Calculated properties

[rev-vdW-DF2] hydroxylated α-Al2O3(0001) surface with 15.3 bridging OH groups per nm², band of the Al-O stretch of OH bonded to two Al (one mode per cell) at the reacting site after the step O-SiMe3* + AlMe3 → O-AlMe2* + SiMe4 (earlier: SiMe3(NMe2) binds at O-H and loses NMe2 as HNMe2), A_cell = 1.4 nm² (remark: not checked against measurements; the product may have lower forms; less sure, as it couples to atoms that were held): out-of-plane IR intensity per cell = 18 km/mol
[RPBE ΔSCF on r2SCAN+rVV10 geometries] clean (111) surface of platinum, Cl atom (in Cl3MoO; bonded to Mo) of the adsorbed product of the step MoOCl4 → MoOCl3* + Cl*, areal coverage of 0.94 per square nanometer (remark: not checked against measurements; the program warned about the relaxation's electronic state; the product may have lower forms; a charge-transfer final state, so the main line may lie higher): Cl 2p3/2 binding energy shift relative to Cl bonded to Mo in gas-phase MoOCl4 (work function of the adsorbate-free surface added) = -2.45 eV
[HSE06] quartz (silicon dioxide) [P3_221, trigonal], B–Ge complex (B_Si–Ge_Si), M_tot = 1 μ_B at q = -2, M_tot = 0 μ_B at q = -3, metastable state at q = -2 (remark: it has rearranged away from the named sites; one charge is never the lowest (negative U); the pair isn't bound at some charges; an unsure charge correction; such values missed their lab check): 0 K emission peak width (FWHM) for capture of a CBM electron by the -2 charge state = 0.68 eV, emission bandwidth at 0 K for hole capture by a center of charge -3 = 0.63 eV
[BEEF-vdW on rev-vdW-DF2 geometries] (111) face of bare nickel, ordered monolayer of the phosphonic acid C10H6F17O3P (R-PO(OH)2 → RPO3H* + ½ H2, R = 1H,1H,2H,2H-perfluorodecyl), molecules packed at 3.21 per nm², 1 to a cell (remark: not checked against measurements; uncertain by about 0.2 μB): spin moment of the ferromagnetic slab after coating minus that before = 0.2 μB per molecule
[HSE06 on r2SCAN geometries] a-In-Zn-O (cation ratio In:Zn = 1:3), 81 O atoms, pristine, quenched model 7 (remark: such values missed their lab check; a learned potential made the glass): avg. ¹⁷O QCC magnitude (C_Q, all sites) = 2.68 MHz, magnitude of the ¹⁷O quadrupole coupling constant C_Q averaged over the 7 atoms with 3 metal nearest neighbors = 4.02 MHz, magnitude of the ¹⁷O quadrupole coupling constant C_Q averaged over the 72 atoms with 4 metal nearest neighbors = 2.58 MHz
[HSE06] H interstitial in amorphous SnO2, averaged over sites (remark: a learned potential made the glass; not checked against measurements; only 6 of 18 sites gave a value; in r2SCAN it would probably ionise first at some sites): minimum one-step diffusion barrier for H hopping between metal neighbors in the -1 charge state = 0.80 eV
[PBEsol] amorphous InGaZnO4 with 6.9 OH per nm², band of the rock of CH3 bonded to C (the 2nd highest in wavenumber of 4 such; one mode per cell) at the reacting site before the step O-AlMe(OiPr)* + H2O → O-Al(OH)(OiPr)* + CH4 (earlier: AlMe2(OiPr) monomer binds at O-H and loses Me as CH4), 1.2 nm² cell (remark: not checked against measurements; one small patch, and a learned potential made the glass): out-of-plane IR intensity per cell = 23 km/mol
[HISS + one-dimensional multiphonon theory with HSE06 coupling] wurtzite gallium(III) nitride, Al–vacancy complex (Al_Ga–V_N), M_tot = 1 μ_B at q = +2, M_tot = 0 μ_B at q = +1 (remark: one charge is never the lowest (negative U); the pair isn't bound at some charges; other routes probably dominate; such values missed their lab check badly, and real capture can be far faster): electron capture cross section by direct multiphonon emission at room temperature for the defect in charge state +2 = 8.9e-24 cm²
[RPBE//r2SCAN+rVV10] a rearranged form of bare C54-TiSi2(001), after adsorbing 0.6 N per nm², 1.57 nm² cell (remark: a rebuilt layer, which a real surface needn't reach): electronic work function = 4.34 eV, modification-induced work function change, ΔΦ = 0.04 eV
[r2SCAN] C on O's site with added F near the interface of amorphous SiO2 on amorphous InGaZnO4 (model 2), 1.9 Å into the amorphous InGaZnO4 from interface 1 (remark: one site in one model; shallow levels aren't counted; includes a wider rearrangement of the stack; its depth differs with its charge): charge state stable throughout the band gap of amorphous InGaZnO4 = 5 e
[PBEsol] scandium-doped HfO2, antipolar orthorhombic phase (Pbca), 12.5% of cation sites doped, 3.12% of oxygen sites vacant as compensation, Hf28Sc4O62 SQS supercell, one configuration, matched to the polar phase's (001) plane at -2% biaxial strain, own lowest-energy orientation (remark: not checked against measurements): min(a_pc, b_pc, c_pc) = 4.927 Å, median of the three pseudocubic lattice parameters = 5.098 Å, largest pseudocubic lattice parameter = 5.223 Å
[rev-vdW-DF2//r2SCAN+rVV10] amorphous form of GaF3, reaction Ga* + 3 F* + Zn(C2H5)2(g) → Ga vacancy + GaF2(C2H5)(g) + ZnF(C2H5)(g) at a top Ga atom (originally bonded to 5 F), A = 1.39 nm² per surface cell (remark: r2SCAN+rVV10 missed its lab check on which materials etch; one site of one small amorphous model): overall energy of reaction per atom etched = 1.68 eV
[DD-r2SCAN] C-type yttria, Hf–H complex (Hf_Y–H_i), ground-state configuration in each charge state (remark: not checked against measurements): V_rel (q = 0) = -5.0 Å^3, minimum dE_f/dε over defect orientations for biaxial tensile strain in the (001) plane, charge state 0 = 40 meV/%, biaxial strain coefficient of the defect formation energy ((001) plane, tensile positive), highest value over all orientations, charge state 0 = 56 meV/%, minimum ∂E_form/∂ε over orientations, uniaxial tension along [110] with lateral relaxation, charge state 0 = -1 meV/%, strain derivative of the defect formation energy for uniaxial stress along [110] (tensile strain positive), charge state 0, maximum over defect orientations = 42 meV/%
[PW6B95-D3(BJ)//ωB97X-D3(BJ)] gas-phase insertion MoH2(EtCp)2 + SiH2 → MoH(EtCp)2(SiH3) (remark: the same calculation in ωB97M-V missed its lab check on activation energies): singlet TS enthalpy at 298 K with respect to the isolated reactants (step 2 of 2) = -105.5 kJ mol⁻¹
[rev-vdW-DF2] AlH2(acac)* → AlH(acac)* + H* over the Mo(110) slab, acac: acetylacetonate: d(Al–H) at the transition state for the bond being cleaved = 2.23 Å, modulus of the imaginary harmonic frequency of the transition structure on a rigid slab = 424 cm⁻¹, net Bader charge of the adsorbate at the transition state = -1.49 e, zero-point energy correction to the forward activation energy = -0.06 eV
[RPBE//r2SCAN+rVV10] ZrN(100) slab, initially bare, with Cl surface coverage of 14.3 atoms per square nanometre, removal of one surface atom as ZrCl4(g), A = 0.84 nm² per surface cell (remark: not checked against measurements; a rebuilt layer, which a real surface needn't reach; an upper bound; its electronic state is in doubt; the slab may be too thin; this coverage is unstable against its neighbours, or a lower structure was missed): lowest removal energy found among the sites, with any ligands supplied by the surface = -0.33 eV